DFT results

At the DD-r2SCANH with spin-orbit coupling level, ScLuH2O2 (P-4m2) shows a computed E<sub>gap</sub> of 4.81 eV.

At the hybrid DFT (HSE06) level, La<sub>2</sub>PdThO<sub>6</sub> (P4/mmm) shows a computed E<sub>gap</sub> of 0.59 eV.

According to DFT (r2SCAN), Si3O6I (C2/m) has a computed E<sub>gap</sub> of 1.49 eV.

At the hybrid DFT (HSE06) level, (PH4)Cl·3HF (P1) shows a computed E<sub>gap</sub> of 7.09 eV.

At the DD-RSH-CAM with spin-orbit coupling level, Al<sub>3</sub>AsSe<sub>3</sub> (R3m) shows a computed E<sub>gap</sub> of 2.12 eV.

At the hybrid DFT (HSE06) level, CdInGeAsSeCl<sub>2</sub> (P-3m1) shows a computed E<sub>gap</sub> of 1.68 eV.

According to r2SCAN+rVV10, YScTe<sub>6</sub> (Amm2) has a computed E<sub>gap</sub> of 0.00 eV.

According to DD-r2SCANH with spin-orbit coupling, TiSn2O6 (P42/mnm) has a computed E<sub>gap</sub> of 4.20 eV.

At the hybrid DFT (HSE06) level, KGeSb (R3m) shows a computed E<sub>gap</sub> of 0.86 eV.

According to DFT (r2SCAN), AgZnAuSiTe<sub>4</sub> (I-4) has a computed E<sub>gap</sub> of 0.53 eV.

At the DD-r2SCANH with spin-orbit coupling level, NaBaTaNbO<sub>5</sub>N (P4mm) shows a computed E<sub>gap</sub> of 2.77 eV.

At the DD-RSH-CAM with spin-orbit coupling level, GeSi3C4 (Pmn21) shows a computed E<sub>gap</sub> of 3.45 eV.

At the hybrid DFT (HSE06) level, ordered Hf<sub>0.5</sub>Ti<sub>0.5</sub>O<sub>2</sub> (P2/c) shows a computed E<sub>gap</sub> of 4.94 eV. In the lab, Hf0.5Ti0.5O2 (orthorhombic, Pbcn) shows an optical gap of 3.42 eV (nanostructure, nanocrystalline sputtered film, allowed indirect transition, optical transmission).

At the DD-r2SCANH level, CoAl(BO3)2 (R-3) shows a computed E<sub>gap</sub> of 5.20 eV.

At the DFT (r2SCAN) level, Tl<sub>2</sub>Ta<sub>3</sub>NbO<sub>11</sub> (C2/c) shows a computed E<sub>gap</sub> of 2.28 eV.

At the hybrid DFT (HSE06) level, Tl<sub>2</sub>PdAs<sub>2</sub>Se<sub>5</sub> (C2/c) shows a computed E<sub>gap</sub> of 1.27 eV.